With DFT (PBEsol), we obtain for neutral antisite B on the Co sublattice in Sc₂Co₆B [Fm3̄m, no. 225] (36-atom supercell) a density of states within about 0.4 eV of the Fermi level of 1.166 states/eV per atom, a spin polarisation near the Fermi level of -8.33 %, a net spin moment of the cell of 3.069 μB and a largest spin moment on one atom of 0.636 μB. Calculations on CaMg2LaAg4 [R-3m] with DFT (LDA) yield a density of states within about 0.4 eV of the Fermi level of 0.559 states/eV per atom. With DFT (r2SCAN), we obtain for a neutral Ga-site vacancy (site 2 of 2) in Cu₁₁Ga₃ [Pm, no. 6] (28-atom supercell) a density of states within about 0.4 eV of the Fermi level of 0.290 states/eV per atom. Calculations on Sc₁₀Ag₈SnSi [I4/mmm, no. 139] with DFT (PBEsol) yield a density of states within about 0.4 eV of the Fermi level of 1.003 states/eV per atom, a highest zone-centre vibration of the computed cell of 246.7 cm⁻¹ and an energy of mixing from Sc5Ag4Si and Sc5Ag4Sn in the P4/mmm structure of 11.47 meV/atom. With TM, we obtain for CaYAuGe [F4̄3m, no. 216] a density of states within about 0.4 eV of the Fermi level of 0.361 states/eV per atom. With hybrid DFT (HSE06), we obtain for Sb substituting for Si (6-fold site) in TiTaSi [P31m] (1 in 9) (remark: doubtful: the average over energy may be far from the value at the Fermi level itself, and can even change the other way) a density of states within about 0.4 eV of the Fermi level of 0.578 states/eV per atom. Calculations on Sc3PtGa2Al3 [P-62m] with DFT (PBEsol) yield a density of states within about 0.4 eV of the Fermi level of 0.292 states/eV per atom. Calculations on Ti₆ZnBi [Pm3̄, no. 200] with rev-vdW-DF2 yield a density of states within about 0.4 eV of the Fermi level of 1.416 states/eV per atom.